First-principles data

optB86b-vdW gives Al3In3SbAs5 [Cm, no. 8] (remark: doubtful: it includes the strain energy of another functional's geometry) an alloy formation enthalpy from the Cm parent compounds In6SbAs5 and Al6SbAs5 of -1.489 meV/atom.